Computed values

formula, system, functional, remark, result
pristine (0001) facet of β-phase Si3N4, "C atom (in C5H5; bonded to H and 2 C, and to Si of the surface) of reacted MgCp2 (split into C5H5Mg (on N and Si) and C5H5 (on Si)), surface concentration Γ = 0.67 nm⁻²", HSE06 ΔSCF on r²SCAN+rVV10 geometries, "its lab check passed, but had no case like this; the surface is metastable, as it has a lower form; other products may be lower", BE(C 1s) relative to E_vac of the surface prior to adsorption (single-line experimental calibration) 289.56 eV
"hydroxylated monoclinic ZrO2(-111), with 4.5 bridging OH per nm²", "C atom (bonded to 3 H and N; C-N 1.45 Å) of intact adsorbed Zr(NMe2)4, coverage 0.75 per nm²", PBEsol ΔSCF on r²SCAN+rVV10 geometries, "its lab check passed, but had no case like this; a bond of the surface opens", BE(C 1s) relative to E_vac of the surface prior to adsorption (single-line experimental calibration) 290.54 eV
adsorbate-free Mo(110), "C atom (bonded to 3 H and O) of intact adsorbed Hf(MeCp)2Me(OMe), surface concentration Γ = 0.65 nm⁻²", r²SCAN ΔSCF on r²SCAN+rVV10 geometries, "its lab check passed, but had no case like this; partly dissociated, with a bond stretched by over 18%; at best metastable, as a reacted form is lower", BE(C 1s) relative to the Fermi edge with single-line experimental calibration 286.50 eV
α-cristobalite SiO2(101) with 4.9 Q³ silanols/nm², "C atom (in C4H12N2Sb; bonded to 3 H and N; one of 4 alike) of the adsorbed product of the step O-H* + Sb(NMe2)3 → O-Sb(NMe2)2* + HNMe2, surface concentration Γ = 0.61 nm⁻²", PBEsol ΔSCF on r²SCAN+rVV10 geometries, "its lab check passed, but had no case like this; the product may have lower forms; less sure, as electrons probably drifted into a level that the hole pulls down", BE(C 1s) relative to E_vac of the surface prior to adsorption (single-line experimental calibration) 291.11 eV